Calculated properties

Task: estimate the r2SCAN result for the (0001) surface of Re2TaTi (space group R-3m).
Answer: surface energy σ 3.5 J/m²

Task: estimate the r2SCAN+U result for the (210) surface of TiPtBa2O6 (space group Fm-3m).
Answer: surface energy σ 1.3 J/m²

Task: estimate the r2SCAN+U+rVV10 result for Ga2NiO4 (space group Imma) (temperature: 300).
Answer: Γ_4ph/Γ_total of heat-carrying phonons at room temperature (r2SCAN+U, BTE) 3.1 % and phonon mean free path at 50% cumulative lattice thermal conductivity at room temperature (BTE, r2SCAN+U) 234.4 nm

Task: estimate the r2SCAN+rVV10 result for the (111) surface of CoN (space group F-43m).
Answer: surface energy σ 1.7 J/m²

Task: estimate the isotropic Eliashberg theory in PBEsol result for AlNiNb6 (space group Pm-3).
Answer: superconducting critical temperature T_c from the isotropic Eliashberg equations 25.2 K

Q: What does r2SCAN+rVV10, from the Fermi surface give for InZn (space group P63/mmc)?
A: The mean plasma frequency is 8.37 eV.

Task: estimate the r2SCAN result for RuWTa4 (space group Cmmm).
Answer: net magnetic moment μ 0.0 μB/atom

Q: What does BSE on r2SCAN give for (CF4)(SF4) (space group Cmc21) (element: S)?
A: The BSE core-exciton binding energy of the first S K-edge peak is 8.2 eV and the S K-edge linear dichroism is 1.95 Mb.

Task: estimate the r2SCAN, intrinsic part, bands filled at 300 K result for BiSb3 (space group R3m).
Answer: spin Hall conductivity (r2SCAN) 507 ħ/e S/cm and r2SCAN spin Hall conductivity with spin polarization parallel to the spin current 230 ħ/e S/cm

Q: What does r2SCAN give for Mo3V2O14 (space group P3)?
A: The clamped-ion permittivity ε_∞ computed with the r2SCAN functional is 5.07.

Q: What does an index that was given by hand give for LaGaN2 (space group I-42d) (gap: HSE06, wavelength: 193, period: 100, width: 30, height: 150) (remark: with an index that was given by hand)?
A: The wire-grid ER (193 nm) is 54.9 dB, the transmittance of the wire-grid polarizer at 193 nm is 28 %, the film RI at 193 nm is 2.22 and the optical constant k of the film at 193 nm is 1.15.

Task: estimate the HSE06 result for MgEuSr2Si2O8 (space group P21/c).
Answer: calculated minimum direct band gap 3.06 eV

Q: What does r2SCAN+rVV10 give for the (201) surface of alpha-NF3?
A: The surface energy σ is 0.1 J/m².

Task: estimate the HSE06 result for ScY3O6 (space group R-3).
Answer: phonon thermal conductivity in the direction of highest conductivity at room temperature from HSE06 Boltzmann transport calculations 12.59 W/m-K

Task: estimate the HSE06 result for NaNbS2 (space group P63/mmc).
Answer: calculated energy band gap 1.1 eV

Q: What does r2SCAN give for PaOs2 (space group Fd-3m)?
A: The modulus of elasticity in shear is 12 GPa and the tensile modulus is 34 GPa.

Q: What does r2SCAN give for Sn2Ag2Te3 (space group R-3m)?
A: The ε_∞ is 28.04.

Q: What does r2SCAN give for MgH2 (space group Pa-3)?
A: The modulus of elasticity in shear is 42 GPa and the tensile modulus is 102 GPa.

Task: estimate the r2SCAN+U with independent particles and r2SCAN+U's gap, where absorption reaches 1 per μm result for CuO (space group I41/acd) (remark: by direct transitions alone, 0.20 eV above the indirect gap).
Answer: absorption onset (α = 1 μm⁻¹) 1.82 eV

Task: estimate the r2SCAN+rVV10 result for the (321) surface of In4Se (space group I4/m).
Answer: surface energy σ 0.4 J/m²

Task: estimate the perturbation theory (r2SCAN) result for AlGa12InN14 (space group Pmm2) (temperature: 300, bands: hse06, carriers: holes, doping: 19).
Answer: ε_∞ (AMSET input) 5.6

Q: What does r2SCAN give for Ca4IrIn (space group C2/c)?
A: The ⟨ε_2^inter⟩ (λ = 800–2500 nm) is 36.9, the average 700–1350 nm optical absorption per particle volume for a small spherical nanoparticle in water is 6.3 μm² per μm³ and the average 400–700 nm optical absorption per particle volume for a small spherical nanoparticle in water is 30.9 μm² per μm³.

Q: What does r2SCAN give for Hf3ZrO8 (space group I-42m)?
A: The bulk modulus B_0 is 197 GPa.

Task: estimate the r2SCAN result for Zn5HgTl4Te8 (space group C2) (temperature: 300).
Answer: lattice thermal conductivity along the c axis at room temperature (BTE, r2SCAN) 0.42 W/m-K